Simulation summary

Within GLLB-SC, monoclinic RuPSe [P2₁/c, no. 14] (at 9 GPa) is found to have a theoretical lowest direct bandgap of 1.098 eV. Within HSE06 hybrid DFT, PbSe [I4/mmm] (at 2 GPa) is found to have a theoretical lowest direct bandgap of 1.450 eV. Measurements on PbSe (rocksalt, Fm-3m) at ambient pressure find a smallest direct gap of 0.29 eV (300 K, direct). rhombohedral C₉Si [R3m, no. 160] was studied in M06-SX, where its theoretical lowest direct bandgap equals 4.588 eV. Within PBE0, trigonal HfSnS₂Se₂ [P3̄m1, no. 164] is found to have a theoretical lowest direct bandgap of 2.289 eV.